Calculated properties

| Compound | Case | Method | Remark | Segregation energy from its most stable site in bulk Cu (negative if bound) (most stable site) [eV] |
|---|---|---|---|---|
| nitrogen at the Σ13 (510) symmetric tilt boundary about the [001] axis in fcc copper | solute concentration per unit boundary area: 1.02 nm⁻² | GGA-PBEsol | the same calculation in r2SCAN missed its lab check | -1.03 |